DFT results

GGA-PBEsol run on AlSrSiO₄F (space group C2/c) finished: bulk modulus = 132 GPa
GGA-PBEsol run on PtLa₂S (space group R3̄m) finished: bulk modulus = 75 GPa
vdW-DF2 run on SrMgTiPt2 (space group I-4m2) finished: bulk modulus = 69 GPa
GGA-PBEsol run on PbCs₂Cl₅Br (space group I4mm) finished: bulk modulus = 11 GPa
GGA-PBEsol run on HgCu₂SiS₄ (space group Pc) finished: bulk modulus = 82 GPa
HSE run on barium hexafluorogermanate (BaGeF₆) (space group R3̄) finished: bulk modulus = 3 GPa
GGA-PBEsol run on Ge₅STe₄ (space group C2/m) finished: bulk modulus = 58 GPa
PET-OMat-S (machine-learned potential) run on GaRbBr₂Cl (space group P1̄) finished: bulk modulus = 5 GPa
GGA-PBEsol run on InAg₂CaS₄ (space group I4̄2m) finished: bulk modulus = 59 GPa
MACE-MPA-0 (machine-learned potential) run on TiIn6 (space group Fm-3m) finished: bulk modulus = 49 GPa
BEEF-vdW run on CsMgRhCl6 (space group P312) finished: bulk modulus = 18 GPa
vdW-DF run on HgRb₂Se (space group Fm3̄m) finished: bulk modulus = 21 GPa